| formula | system | theory | remark | result |
|---|---|---|---|---|
| orthorhombic (Pca2_1) Hf0.5Zr0.5O2(001) ferroelectric capacitor with Ta-terminated TaN(111) electrodes at zero bias | 8 cation planes thick, ordered alloy, rock-salt TaN strained to fit the film, abrupt single-domain model, polarization counted from cubic fluorite, with 1/2 O removed and 1/2 N added for each outermost cation at its top interface, at the bottom electrode | PBEsol on r2SCAN+rVV10 geometries | the same calculation in r2SCAN+rVV10 missed its lab check; an electrode reconstructed; a band edge is near the Fermi level in r2SCAN+rVV10, so carriers may spill into the film; electrons in the film probably pin an interface's barrier; includes any change in the interface's bonding | electron barrier change ΔΦn upon polarization switching (away from the electrode minus toward it) -0.83 eV |
| reaction H2O* + O* → 2 OH* on Rh(111) precovered with 11.9 O per nm² | 1.01 nm² surface supercell | rev-vdW-DF2 | the layer rearranges into a higher form than its reference, and a lower one may exist | r(O···H) of the scissile bond in the transition structure 1.22 Å; hydrogen-oxygen distance in the activated complex (bond being formed) 1.21 Å; magnitude of the imaginary vibrational wavenumber at the saddle point, slab kept rigid 803 1/cm; net QTAIM charge on the adsorbate in the transition state -0.66 e; ZPE difference between transition state and initial state -0.11 eV |
| amorphous In-Ga-Zn-O (In:Ga:Zn = 2:3:1) | O atom (bonded to 2 In and 1 Zn at 1.97 to 2.11 Å), melt-quench model no. 7, without defects | HSE06 on r2SCAN geometries | such values missed their lab check; a learned potential made the glass | ¹⁷O quadrupole coupling constant (C_Q) 3.92 MHz |
| V_As near the interface of coherently strained Al0.25Ga0.75As on GaAs(001) | depth 0.7 Å in GaAs from interface 1, 4 Ga nearest neighbours | hybrid DFT (HSE06) | one site in one model | total spin moment in charge state +2 1 μB; closest Ga–Ga distance across the vacancy at charge +2 4.25 Å; highest Hirshfeld atomic spin density, on Ga, q = +2 0.21 μB |